Calculated properties

| Formula | Symmetry | Theory | Reflectivity at 450 nm [%] | Reflectivity at 550 nm [%] | Reflectivity at 633 nm [%] | Reflectivity at 650 nm [%] |
|---|---|---|---|---|---|---|
| CaIn$_2$Pt | Cmcm, orthorhombic | r²SCAN | 53 | 47 | 55 | 55 |
| GaPt$_9$Zr$_2$ | P4/mmm, tetragonal | r²SCAN | 59 | 58 | 59 | 60 |
| Th2Cd3Pb3 | Pmmm | r²SCAN | 53 | 61 | 63 | 64 |
| Laves phase Bi$_2$K | - | r2SCAN+rVV10 | 80 | 88 | 91 | 92 |
| CuYZr | Cmcm, orthorhombic | r²SCAN | 54 | 55 | 60 | 60 |
| Y2AuAl | P4/mmm | r²SCAN | 49 | 56 | 60 | 60 |
| As$_3$IrNi$_4$Y$_2$ | P-4m2, tetragonal | r²SCAN | 47 | 49 | 52 | 52 |
| NbNi5Zn4 | P4/mmm | r²SCAN | 48 | 58 | 63 | 64 |